Calculated properties

crystal & symmetry & system & theory & result \\
\hline
takedaite (Ca3(BO3)2) & - & (01-12) surface plane, O-terminated, with Ca beneath & r²SCAN & energy of occupied surface states above the valence band maximum 0.32 eV; empty surface state depth below EC 0.77 eV; isotropic surface stress f (tensile positive) 0.8 N/m \\
Ba3Pd3In & Cmcm & (100) surface, ending in Ba3Pd3In over Ba3Pd3In & r²SCAN & vacuum work function 2.5 eV \\
B0.077Al0.923As & No. 216 & chemically disordered alloy & HSE & Ec(k ≈ (0.78, 0, 0)) − E_VBM 2.25 eV \\
C8H12Cu2O8P2 & P21/c & (011) surface, ending in half a plane of H over 3 H & r²SCAN+rVV10 & surface energy γ 0.4 J/m² \\